Simulation summary

According to r2SCAN+rVV10, a rutile cell of 8 TiO2 formula units in which germanium replaces 4 of the titanium atoms (single SQS, zero stress, space group Cm, ideal rutile axes with a ≤ b) (remark: this method missed its lab check; the cell is polar, so this may be a frozen ferroelectric's response; undoped rutile TiO2 comes out much too soft) has a soft phonon frequency for polarization along a of 56 1/cm, an ω_soft (E ∥ b) of 56 1/cm, a soft-mode frequency (E ∥ c) of 171 1/cm, a fraction of the a-axis ionic permittivity due to the soft mode of 0.49, a fractional soft-mode contribution to ε_ion along b of 0.49 and a c-axis soft-mode contribution normalized to the c-axis ionic dielectric constant of 0.16.

According to LAK on r2SCAN geometries, a Zn atom (bonded to 4 O; 2.36 Å from the defect) at an O vacancy holding two H (charge +2; as one H on metal and a hydroxyl; the missing O was bonded to 1 Ga and 2 Zn; nearest metals Ga at 2.1 Å, Zn at 2.2 Å, Zn at 2.5 Å, Zn at 3.3 Å and Ga at 3.9 Å) in a-InGaZnO4 (low density, 5.53 g/cc) (remark: such values missed their lab check; a learned potential made the glass) has a C_Q(⁶⁷Zn) of 10.9 MHz.

At the RPBE + defect scattering theory level, off-center Cl on the Al site in orthorhombic AlHf in Cmcm, orthorhombic (remark: not checked against measurements) shows an average residual resistivity per at.% over crystal directions, dilute limit of 25.8 μΩ cm per at.%.

According to harmonic transition-state theory on rev-vdW-DF2, the reaction CuH* + H* → Cu* + H2* on Cu(111) (remark: this method missed its lab check on barriers) has a log10 of the forward reaction rate per site in s⁻¹ at unit coverages and 200 °C of 6.1, a log10 of the forward reaction rate per site in s⁻¹ at unit coverages and 300 °C of 7.5, a log10 of the forward reaction rate per site in s⁻¹ at unit coverages and 400 °C of 8.4 and a log10 of the reverse rate constant in s⁻¹ at 300 °C, per site at unit coverages of 5.3.

At the RPBE-D3//r2SCAN+rVV10 level, atomic O adsorbed on GaN(0001), with H on three in four of the top Ga atoms (coverage 0.95 per nm²) (remark: not checked against measurements; the slab has an unscreened polarization field; at best metastable, as a reacted form is lower in r2SCAN+rVV10; a bond of the surface opens) shows an electronic adsorption energy ΔE_ads, exothermic negative of -1.90 eV and an adsorption energy with respect to 1/2 O2(g) of 1.00 eV.

According to r2SCAN+rVV10 with HSE06 band edges, the C_Bi defect in rhombohedral bismuth telluride (remark: this method missed its lab check) has a highest stable defect charge state of 0.00 e and a minimum stable charge state of -1 e.

At the r2SCAN+rVV10 level, the band of the rock of CH3 bonded to N (the 4th highest in wavenumber of 5 such; 4 modes per cell) at the reacting site after the step O-H* + SiMe2(NMe2)2 → O-SiMe(NMe2)2* + CH4 on α-cristobalite SiO2(101) with 4.9 single silanols per nm² (1.6 nm² cell) (remark: such values missed their lab check in r2SCAN+rVV10; the product may have lower forms) shows an intensity-weighted centroid of the harmonic frequencies of 1107 1/cm and a vibrational wavenumber in the harmonic approximation with hydrogen exchanged for deuterium of 843 1/cm.

At the rev-vdW-DF2//PBE0-D3(BJ) level, the gas-phase reaction Ru3F15 → 3 RuF5 (remark: not checked against measurements; a ground state's spin is unsure) shows an enthalpy change of dissociation at 298 K of 283.5 kJ/mol.

According to PBE0-D3(BJ)//ωB97X-D3(BJ), the gas-phase dissociative electron attachment e⁻ + Rh(dmae) → Rh + dmae⁻ (dmae: 2-dimethylaminoethoxo) (remark: not checked against measurements; a ground state's spin is unsure; an atom's spin-orbit lowering may be too small) has a thermochemical onset at 0 K of 1.42 eV.

According to r²SCAN, a Ga atom (neighbours O at 1.76, 1.85 and 1.90 Å; H at 1.56 Å; nearest metal Ga at 3.10 Å; 1.56 Å from the defect) at an O vacancy holding two H (charge +2; as one H on metal and a hydroxyl; the missing O was bonded to 4 Ga; nearest metals Ga at 1.8 Å, Ga at 2.1 Å, Ga at 2.2 Å, Ga at 2.4 Å and Ga at 3.3 Å) in amorphous Ga2O3 (a-Ga2O3) (remark: such values missed their lab check; a learned potential made the glass) has a NQCC C_Q for Ga-71 of -27.8 MHz and a η (EFG) of 0.29.

At the r2SCAN-D4//ωB97X-D3(BJ) level, gaseous S(O)H2 (name: dihydridooxosulfur) (remark: not checked against measurements) shows an adiabatic ionization potential of 9.88 eV, an adiabatic electron affinity for forming the anion as weakly bound fragments of 0.88 eV and a VDE (fragmented anion, loosely held together) of 3.15 eV.

At the r2SCAN+rVV10//rev-vdW-DF2 level, SiBrCH3(ads) → SiCH3(ads) + Br(ads) on Si-terminated tetragonal MoSi2(112) (remark: the same calculation in rev-vdW-DF2 missed its lab check) shows an activation barrier relative to the adsorbed reactant of 0.25 eV.